AgBiSbI (space group R3m) by MACE-MPA-0+D3(BJ) (machine-learned potential) → volume 31.2 Å³/atom
VSnS4 (space group P3m1), +0.5% (0001) biaxial strain by PBE+D3(BJ) → strain normal to the (0001) plane -0.531 %
TiTaCo6 (space group P4/mmm) by LDA → density of states within about 0.2 eV of the Fermi level 1.259 states/eV per atom, largest spin moment on one atom 0.000 μB
MnTiO2Br2 (space group Pmm2), +2% biaxial strain in (001), no Poisson relaxation by rev-vdW-DF2 → mean distance to the nearest neighbour 2.197 Å, shortest distance from O to its first shell of neighbours 1.953 Å, longest distance from O to its first shell of neighbours 2.124 Å